Simulation summary

According to GGA-PBEsol, monoclinic NbScO₄ (P2₁) has a mean distance d_avg of the 7 nearest atoms from the Sc site of 2.150 Å. According to GGA-PBEsol, monoclinic TaScO₄ (P2₁) has a mean distance d_avg of the 7 nearest atoms from the Sc site of 2.153 Å. At the GGA-PBEsol level, LaScO3 (P21/m) shows a mean distance d_avg of the 7 nearest atoms from the Sc site of 2.358 Å.